compound & symmetry & theory & result & experimental value \\
\hline
Mg9Zn2GaSe12 & Cm & r²SCAN, without spin-orbit coupling, at 300 K & electron DOS mass 0.61 mₑ; density of states effective mass of holes mdh 3.70 mₑ & - \\
CsGeSe2 & C2/m & r²SCAN+rVV10, without spin-orbit coupling, at 300 K & electron DOS mass 1.20 mₑ; density of states effective mass of holes mdh 5.91 mₑ & - \\
BeSiB2N4 & Pmn2_1 & r²SCAN & electron DOS mass 0.74 mₑ; density of states effective mass of holes mdh 1.41 mₑ; smallest splitting between the lowest and next conduction bands near the conduction band minimum 0.55 eV; minimum directional electron effective mass 0.33 mₑ; maximum directional electron effective mass 0.56 mₑ; magnitude of the exchange splitting of the conduction band edge 0.00 eV & - \\
Sr2Ni2ScO4Cl2F & Cmcm & r²SCAN+rVV10 & electron DOS mass 3.19 mₑ; density of states effective mass of holes mdh 5.64 mₑ; smallest splitting between the lowest and next conduction bands near the conduction band minimum 0.06 eV; minimum directional electron effective mass 2.17 mₑ; magnitude of the exchange splitting of the conduction band edge 0.00 eV; energy separation to the next conduction band at the CBM 0.09 eV & - \\
NaPrO2 & I41/amd & r²SCAN+rVV10 & electron DOS mass 0.42 mₑ; density of states effective mass of holes mdh 9.94 mₑ; smallest splitting between the lowest and next conduction bands near the conduction band minimum 0.32 eV; minimum directional electron effective mass 0.33 mₑ; maximum directional electron effective mass 0.47 mₑ; magnitude of the exchange splitting of the conduction band edge 0.00 eV & - \\
rock-salt SrO & Fm-3m & a calculation of effective masses (r²SCAN on HSE06's structure, without spin-orbit coupling) & electron DOS mass 1.20 mₑ; density of states effective mass of holes mdh 4.87 mₑ; average hole effective mass 1.40 mₑ; smallest splitting between the lowest and next conduction bands near the conduction band minimum 4.42 eV; minimum directional electron effective mass 0.52 mₑ; maximum directional electron effective mass 0.52 mₑ & electron mass 0.77 m_e (polaron, Hall mobility) \\
Cd2SiO4 & Fd-3m & r²SCAN+rVV10 & electron DOS mass 0.30 mₑ; density of states effective mass of holes mdh 3.24 mₑ; smallest splitting between the lowest and next conduction bands near the conduction band minimum 1.94 eV; minimum directional electron effective mass 0.30 mₑ; maximum directional electron effective mass 0.30 mₑ; magnitude of the exchange splitting of the conduction band edge 0.00 eV & - \\
Rb2TeO3 & P2_1/c & r²SCAN+rVV10 & electron DOS mass 3.70 mₑ; density of states effective mass of holes mdh 5.99 mₑ; smallest splitting between the lowest and next conduction bands near the conduction band minimum 0.00 eV; minimum directional electron effective mass 1.24 mₑ; maximum directional electron effective mass 4.74 mₑ; magnitude of the exchange splitting of the conduction band edge 0.00 eV & - \\
Zn2Be8Se7S3 & P1 & r²SCAN+rVV10, without spin-orbit coupling, at 300 K & electron DOS mass 2.18 mₑ; density of states effective mass of holes mdh 1.33 mₑ & - \\
Tl4ZrO4 & P-1 & r²SCAN, without spin-orbit coupling, at 300 K & electron DOS mass 2.31 mₑ; density of states effective mass of holes mdh 2.91 mₑ & - \\
TlHo3(AsO4)4 & P-4m2 & r²SCAN+rVV10 & electron DOS mass 0.48 mₑ; density of states effective mass of holes mdh 6.53 mₑ; smallest splitting between the lowest and next conduction bands near the conduction band minimum 2.72 eV; minimum directional electron effective mass 0.41 mₑ; maximum directional electron effective mass 0.75 mₑ; magnitude of the exchange splitting of the conduction band edge 0.00 eV & - \\
Cu3Ga2Al9O18 & P-1 & r²SCAN & electron DOS mass 0.48 mₑ; density of states effective mass of holes mdh 12.48 mₑ; smallest splitting between the lowest and next conduction bands near the conduction band minimum 0.73 eV; minimum directional electron effective mass 0.40 mₑ; maximum directional electron effective mass 0.55 mₑ; magnitude of the exchange splitting of the conduction band edge 0.00 eV & - \\
MgTi2O2(AsO4)2 & P2_1/c & r²SCAN+rVV10 & electron DOS mass 9.37 mₑ; density of states effective mass of holes mdh 7.20 mₑ; smallest splitting between the lowest and next conduction bands near the conduction band minimum 0.00 eV; minimum directional electron effective mass 5.58 mₑ; maximum directional electron effective mass 12.72 mₑ; magnitude of the exchange splitting of the conduction band edge 0.00 eV & - \\
15R-SiC & - & r²SCAN & electron DOS mass 2.26 mₑ; density of states effective mass of holes mdh 2.07 mₑ; smallest splitting between the lowest and next conduction bands near the conduction band minimum 0.57 eV; minimum directional electron effective mass 0.34 mₑ; maximum directional electron effective mass 7.38 mₑ; magnitude of the exchange splitting of the conduction band edge 0.00 eV & electron mass 1 m_e (15R) \\
MgZn2Be3S6 & Pc & r²SCAN & electron DOS mass 0.74 mₑ; density of states effective mass of holes mdh 1.42 mₑ; smallest splitting between the lowest and next conduction bands near the conduction band minimum 0.23 eV; minimum directional electron effective mass 0.28 mₑ; maximum directional electron effective mass 1.41 mₑ; magnitude of the exchange splitting of the conduction band edge 0.00 eV & - \\
CaO & P63/mmc & r²SCAN & electron DOS mass 1.66 mₑ; density of states effective mass of holes mdh 2.49 mₑ; smallest splitting between the lowest and next conduction bands near the conduction band minimum 0.60 eV; minimum directional electron effective mass 0.70 mₑ; maximum directional electron effective mass 0.79 mₑ; magnitude of the exchange splitting of the conduction band edge 0.00 eV & CaO (phase not stated): electron mass 0.68 m_e (700 to 800 K, polaron, Hall mobility) \\
LaBiGa2O6 & Cmc21 & r²SCAN & electron DOS mass 1.61 mₑ; density of states effective mass of holes mdh 2.74 mₑ; smallest splitting between the lowest and next conduction bands near the conduction band minimum 0.00 eV; minimum directional electron effective mass 0.56 mₑ; maximum directional electron effective mass 3.02 mₑ; magnitude of the exchange splitting of the conduction band edge 0.00 eV & - \\
GaVI2Br & Cmcm & r²SCAN+rVV10 & electron DOS mass 1.36 mₑ; density of states effective mass of holes mdh 11.64 mₑ; smallest splitting between the lowest and next conduction bands near the conduction band minimum 0.66 eV; minimum directional electron effective mass 0.56 mₑ; maximum directional electron effective mass 10.77 mₑ; magnitude of the exchange splitting of the conduction band edge 0.00 eV & - \\
GeSi2O6 & Pnma & r²SCAN+rVV10 & electron DOS mass 0.45 mₑ; density of states effective mass of holes mdh 2.98 mₑ; smallest splitting between the lowest and next conduction bands near the conduction band minimum 0.05 eV; minimum directional electron effective mass 0.37 mₑ; maximum directional electron effective mass 0.51 mₑ; magnitude of the exchange splitting of the conduction band edge 0.00 eV & - \\
ZnHfN2 & P3m1 & a calculation of effective masses (r²SCAN on HSE06's structure, without spin-orbit coupling) & electron DOS mass 6.41 mₑ; density of states effective mass of holes mdh 1.20 mₑ; average hole effective mass 0.58 mₑ; smallest splitting between the lowest and next conduction bands near the conduction band minimum 1.69 eV; minimum directional electron effective mass 0.75 mₑ; maximum directional electron effective mass 3.39 mₑ & - \\
TlGeCl3 & Pna21 & r²SCAN+rVV10, without spin-orbit coupling, at 300 K & electron DOS mass 1.81 mₑ; density of states effective mass of holes mdh 0.63 mₑ & - \\
AsS3 & I2_13 & r²SCAN+rVV10, without spin-orbit coupling, at 300 K & electron DOS mass 7.17 mₑ; density of states effective mass of holes mdh 5.19 mₑ & - \\
Na2HgF4 & Fd-3m & r²SCAN+rVV10 & electron DOS mass 0.67 mₑ; density of states effective mass of holes mdh 10.81 mₑ; smallest splitting between the lowest and next conduction bands near the conduction band minimum 2.14 eV; minimum directional electron effective mass 0.68 mₑ; maximum directional electron effective mass 0.68 mₑ; magnitude of the exchange splitting of the conduction band edge 0.00 eV & - \\
ScSbO4 & P2/c & r²SCAN+rVV10 & electron DOS mass 0.47 mₑ; density of states effective mass of holes mdh 1.79 mₑ; smallest splitting between the lowest and next conduction bands near the conduction band minimum 1.01 eV; minimum directional electron effective mass 0.45 mₑ; maximum directional electron effective mass 0.52 mₑ; magnitude of the exchange splitting of the conduction band edge 0.00 eV & - \\
Sr3As2S6 & C2/c & r²SCAN & electron DOS mass 0.83 mₑ; density of states effective mass of holes mdh 0.88 mₑ; smallest splitting between the lowest and next conduction bands near the conduction band minimum 0.12 eV; minimum directional electron effective mass 0.49 mₑ; maximum directional electron effective mass 1.34 mₑ; magnitude of the exchange splitting of the conduction band edge 0.00 eV & - \\
GeAs2O7 & R-3c & r²SCAN+rVV10 & electron DOS mass 0.46 mₑ; density of states effective mass of holes mdh 7.13 mₑ; smallest splitting between the lowest and next conduction bands near the conduction band minimum 1.06 eV; minimum directional electron effective mass 0.40 mₑ; maximum directional electron effective mass 0.51 mₑ; magnitude of the exchange splitting of the conduction band edge 0.00 eV & - \\
K2Ba3Hf2O5ClF5 & P4/nmm & r²SCAN+rVV10 & electron DOS mass 0.92 mₑ; density of states effective mass of holes mdh 2.10 mₑ; smallest splitting between the lowest and next conduction bands near the conduction band minimum 0.00 eV; minimum directional electron effective mass 0.37 mₑ; magnitude of the exchange splitting of the conduction band edge 0.00 eV; energy separation to the next conduction band at the CBM 0.00 eV & - \\
Li2GaBS4 & Pc & a calculation of effective masses (r²SCAN on HSE06's structure, without spin-orbit coupling) & electron DOS mass 2.23 mₑ; density of states effective mass of holes mdh 1.09 mₑ; average hole effective mass 0.89 mₑ; smallest splitting between the lowest and next conduction bands near the conduction band minimum 0.07 eV; minimum directional electron effective mass 0.70 mₑ; maximum directional electron effective mass 1.59 mₑ & - \\
K2Bi(BO3)(CO3) & R-3m & r²SCAN+rVV10 & electron DOS mass 1.24 mₑ; density of states effective mass of holes mdh 3.11 mₑ; smallest splitting between the lowest and next conduction bands near the conduction band minimum 0.37 eV; minimum directional electron effective mass 0.53 mₑ; maximum directional electron effective mass 0.83 mₑ; magnitude of the exchange splitting of the conduction band edge 0.00 eV & - \\
La3InO6 & Cmc2_1 & r²SCAN+rVV10 & electron DOS mass 0.57 mₑ; density of states effective mass of holes mdh 8.01 mₑ; smallest splitting between the lowest and next conduction bands near the conduction band minimum 1.26 eV; minimum directional electron effective mass 0.54 mₑ; maximum directional electron effective mass 0.63 mₑ; magnitude of the exchange splitting of the conduction band edge 0.00 eV & - \\
CdCl2 & R-3m & r²SCAN+rVV10 & electron DOS mass 0.38 mₑ; density of states effective mass of holes mdh 11.73 mₑ; smallest splitting between the lowest and next conduction bands near the conduction band minimum 2.52 eV; minimum directional electron effective mass 0.37 mₑ; maximum directional electron effective mass 0.42 mₑ; magnitude of the exchange splitting of the conduction band edge 0.00 eV & - \\
K2Ba2MgHf2O5F6 & P4/nmm & r²SCAN+rVV10 & electron DOS mass 1.12 mₑ; density of states effective mass of holes mdh 2.58 mₑ; smallest splitting between the lowest and next conduction bands near the conduction band minimum 0.00 eV; minimum directional electron effective mass 0.40 mₑ; magnitude of the exchange splitting of the conduction band edge 0.00 eV; energy separation to the next conduction band at the CBM 0.00 eV & - \\